We ran HSE06 on r²SCAN geometries on a Ga atom (bonded to 4 O; 3.07 Å from the defect) at an O vacancy (charge 0; the missing O was bonded to 4 Ga; nearest metals Ga at 1.9 Å, Ga at 1.9 Å, Ga at 2.4 Å, Ga at 2.8 Å and Ga at 3.1 Å) in amorphous In-Ga oxide (In:Ga = 1:5) (remark: such values missed their lab check; a learned potential made the glass; includes a lasting rearrangement of the glass; the sign means little, as η is near 1) and found that its ⁷¹Ga C_Q is -20.3 MHz.
We ran DFT (r2SCAN) on a Ga atom (bonded to 4 O; 3.19 Å from the defect) at an O vacancy holding one H (charge +1; as H on metal; the missing O was bonded to 2 Ga and 1 Zn; nearest metals Ga at 1.9 Å, Zn at 2.0 Å, Ga at 2.5 Å, Ga at 2.5 Å and Zn at 3.5 Å) in amorphous Ga-Zn oxide (Ga:Zn = 2:1) (remark: such values missed their lab check; a learned potential made the glass; includes a lasting rearrangement of the glass) and found that its ⁷¹Ga C_Q is 18.4 MHz and its η (EFG) is 0.29.
We ran HSE06 on r²SCAN geometries on a Ga atom (bonded to 4 O at 1.83 to 1.88 Å) (the highest in coupling of 3 such) in amorphous Ga-Zn oxide (Ga:Zn = 1:1) (defect-free, quenched sample 6) (remark: such values missed their lab check; a learned potential made the glass) and found that its ⁷¹Ga C_Q is 11.3 MHz.
We ran HSE06 on r²SCAN geometries on a Ga atom (bonded to 4 O; 2.56 Å from the defect) at an O vacancy (charge +2; the missing O was bonded to 2 Ga and 1 Zn; nearest metals Zn at 2.1 Å, Ga at 2.4 Å, Ga at 2.6 Å, Ga at 2.9 Å and Ga at 3.2 Å) in amorphous gallium-zinc oxide (5:1 Ga:Zn) (remark: such values missed their lab check; a learned potential made the glass) and found that its ⁷¹Ga C_Q is 25.8 MHz.
We ran HSE06 on r²SCAN geometries on a Ga atom (bonded to 4 O; 3.41 Å from the defect) at interstitial H (charge +1; as a hydroxyl; nearest metals Zn at 2.5 Å, In at 2.7 Å, Zn at 3.0 Å, Zn at 3.1 Å and Ga at 3.4 Å) in amorphous InGaZnO4 of low density (5.24 g/cm³) (remark: such values missed their lab check; a learned potential made the glass; includes a lasting rearrangement of the glass) and found that its ⁷¹Ga C_Q is -13.7 MHz.
When a Ga atom (neighbours O at 1.81, 1.84, 1.85 and 1.85 Å; nearest metal In at 3.07 Å; 2.44 Å from the defect) at interstitial H (charge +1; as a hydroxyl; nearest metals Ga at 2.4 Å, In at 2.8 Å, Ga at 2.8 Å, In at 3.0 Å and Ga at 3.1 Å) in amorphous indium-gallium oxide (1:2 In:Ga) is calculated with LAK on r²SCAN geometries (remark: such values missed their lab check; a learned potential made the glass), the ⁷¹Ga C_Q is -13.3 MHz and the η (EFG) is 0.71.
We ran DFT (r2SCAN) on a Ga atom (neighbours O at 1.82, 1.83 and 1.94 Å; H at 1.55 Å; nearest metal Ga at 2.84 Å; 1.55 Å from the defect) at an O vacancy holding two H (charge 0; as two H on metals; the missing O was bonded to 3 Ga; nearest metals Ga at 1.7 Å, Ga at 2.1 Å, Ga at 2.9 Å, Ga at 3.2 Å and Ga at 3.5 Å) in amorphous-phase Ga<sub>2</sub>O<sub>3</sub> (remark: such values missed their lab check; a learned potential made the glass; the sign means little, as η is near 1) and found that its ⁷¹Ga C_Q is 24.6 MHz and its η (EFG) is 0.98.
We ran HSE06 on r²SCAN geometries on a Ga atom (bonded to 4 O at 1.83 to 1.93 Å) in amorphous gallium-zinc oxide (1:2 Ga:Zn) (defect-free, quenched sample 7) (remark: such values missed their lab check; a learned potential made the glass) and found that its ⁷¹Ga C_Q is 11.9 MHz.